First-principles data

a supported Sn6 cluster on low-cristobalite SiO2(101) covered with OSiMe3 at 2.4 groups/nm² and OH at 2.4 groups/nm² (lowest-lying isomer found, unreacted with the support) was studied in rev-vdW-DF2 (remark: the same calculation in r2SCAN+rVV10 missed its lab check; may include a change of the surface itself; the program warned about an electronic state), where its per-atom atomisation energy of the adsorbed cluster into gas-phase atoms, leaving the clean slab equals 2.73 eV.

Within r2SCAN+rVV10, a surface Pt atom (bonded to 9 Pt, and to W of the adsorbate; 0.1 Å above the adsorbate-free surface's top heavy atom; one of 3 alike) beside the adsorbed product of the step WCl5 → WCl4* + Cl* on pristine platinum (111) substrate (areal coverage of 0.94 per square nanometer) (remark: the program warned about the relaxation's electronic state; the product may have lower forms) is found to have a shortest Pt-Pt bond distance of 2.75 angstrom, a maximum Pt–Pt bond length of 2.85 angstrom and a distance from surface Pt to the bonded W atom of the adsorbate of 2.63 angstrom.

Within r2SCAN meta-GGA, Al at the coincidence interface of Mo(110) with Ti(0001) (substituting on the most compressed Mo site, one solute atom per 1.05 nm², matched at 15:14 surface cells, rotated by 0.4°, Ti strained by 1.4% and -0.6%) (remark: not checked against measurements; an idealized interface, with no sites tried inside the Ti; the partner has distorted; a lower, rearranged form isn't counted; may depend strongly on the coverage) is found to have a dopant or impurity segregation energy, bulk Mo substitutional site as zero (negative if trapped) of 0.28 eV.

Within r2SCAN meta-GGA, a Nb(Ga) center in β-Ga2O3 (octahedrally coordinated Ga site, +1 charge state, 1 unpaired electron) is found to have an off-centre shift of niobium relative to the lattice site of 0.05 angstrom.

Within DFT (PBEsol), Cl diffusion within the Σ5 symmetric tilt grain boundary with (210) boundary plane and [001] tilt axis in fcc Ir (remark: the same calculation in r2SCAN missed its lab check) is found to have an energy barrier for migration along [001] of the pair formed by Cl on an Ir site and an Ir vacancy of 2.14 eV, an energy barrier for migration along [1-20] of the pair formed by Cl on an Ir site and an Ir vacancy of 2.75 eV, a chlorine interstitial or interstitialcy migration barrier in the [001] direction of 0.68 eV and a chlorine interstitial or interstitialcy migration barrier in the [1-20] direction of 1.59 eV.

Cl adatom on Cl-precovered (5.2 per nm²), Si-terminated NiSi2(111) (supercell area of 1.15 nm²) was studied in r2SCAN+rVV10//rev-vdW-DF2 (remark: the same calculation in rev-vdW-DF2 missed its lab check on clean surfaces), where its adsorption energy E_ads (negative = bound) equals -3.41 eV and its change in adsorbate binding energy from the clean surface (positive = weakened, negative = strengthened) equals 0.26 eV.

The Al(Si)-Al(Si) associate in sinoite (Si2N2O) (charge -1, spin 1/2, about C1 symmetry, nucleus: Si with 1 O at 1.63 Å and 3 N at 1.71 to 1.73 Å, 4.33 Å from the atom with the most spin) was studied in HSE06 hybrid DFT, where its spin-up minus spin-down electron count in the atom's Voronoi cell equals 0.002 electrons, its site-projected net spin of s character (PAW sphere) equals 0.001 electrons, its local p-channel spin population (PAW-sphere projection) equals 0.001 electrons and its d contribution to the site's PAW-sphere spin magnetisation equals 0.001 electrons.

tetragonal (P42/nmc) Hf0.75Zr0.25O2 with Sc on 12.5% of the cation sites and compensating vacancies on 3.12% of the O sites (stress-free, one quasi-random Hf21Zr7Sc4O62 cell) was studied in HSE06 on r2SCAN+rVV10 geometries (remark: not checked against measurements), where its calculated energy gap (counting any defect levels) equals 5.79 eV.

Within r2SCAN meta-GGA, an O atom (bonded to 1 Ga and 2 Zn; 3.59 Å from the defect) at interstitial H (charge -1; as a hydroxyl; nearest metals Zn at 2.3 Å, Zn at 2.4 Å, Ga at 2.6 Å, In at 2.6 Å and In at 3.0 Å) in amorphous phase of In-Ga-Zn-O with 1:3:2 cation stoichiometry (remark: such values missed their lab check; a learned potential made the glass; metals trap two of the electrons, and in HSE06 such forms are almost never as stable as charge +1) is found to have a ¹⁷O QCC (C_Q) of 5.26 MHz and a quadrupolar asymmetry of 0.46.

gaseous InH2Ph (name: dihydrido(phenyl)indium) was studied in G0W0@ωB97X-D3(BJ)//ωB97X-D3(BJ), where its E_B of occupied level 1 (numbered from the HOMO, degenerate levels grouped) equals 9.2 eV.

Within DFT (PBEsol), silicon at the coincidence-lattice interface between Ir(111) and the N-terminated (000-1) face of wurtzite-structure AlN (one impurity atom per 0.77 nm², near-coincidence match of 4:3 surface cells, in-plane rotation 30°, misfit accommodated by straining AlN 1% and 1%) (remark: the same calculation in r2SCAN missed its lab check; an idealized interface, with no sites tried inside the AlN; the fracture surfaces are metastable) is found to have a Rice-Wang ΔW_sep per solute, solute retained on the cleaved Ir surface (< 0 embrittling) of -0.45 eV.

the TS for gas-phase protolytic ligand exchange between WCl6 and (CH3)3CNH2 forming W((CH3)3CNH)Cl5 with release of HCl (S = 0 pathway) was studied in ωB97X-D3(BJ), where its bond-forming H···Cl distance equals 1.78 angstrom and its MBO of the forming H–Cl bond equals 0.40.